How well do first-principles methods describe Os3Be17 (Im-3)?

Density. Calculations give 6.64 g/cm³ with r²SCAN. Measurements give 6.586 g/cm³ (X-ray density).